Simulation summary

Q: What does r2SCAN+rVV10 with HSE06 band edges give for LaTaO<sub>4</sub>(001) on top of Cu<sub>3</sub>VSe<sub>4</sub>(110), coincidence cell 2?
A: The valence band lineup (LaTaO<sub>4</sub> measured from Cu<sub>3</sub>VSe<sub>4</sub>) is -2.74 eV and the conduction band lineup (LaTaO<sub>4</sub> measured from Cu<sub>3</sub>VSe<sub>4</sub>) is 0.563 eV.

Task: estimate the r2SCAN meta-GGA result for PbRe2O6 (R-3m).
Answer: bulk modulus 120 GPa